DFT results

Formula; Symmetry; Theory; Remark; Calculated bandgap [eV]
Sn2LiKTe3; P4/nmm; r2SCANh; -; 0.50
Sc4Se3S2; R-3m; r2SCAN+rVV10; -; 0.00
AsTe2; P2_1/c; HSE06; -; 0.91
Th2BiLa2SbO2NH; Pmm2; r2SCAN; -; 0.00
Li2V2SeS3; Pmc21; HSE06; -; 1.41
BeSnP2; P-4m2; HSE06; -; 1.18
Mg2LiGeO3N; Pmn2_1; HSE06; -; 4.21
Pr2OCl3; C2/m; HSE06; 4f levels left out; 1.68
SnS2O8; P-3; HSE06; -; 5.41
Na2Zn4W4SiO16F6; P-1; r2SCANh; -; 4.36
Nb4MgNa2O8; P2/c; HSE06; -; 2.15
MgNaKBr2Cl2; Pnma; DD-r2SCANH with spin-orbit coupling; -; 8.01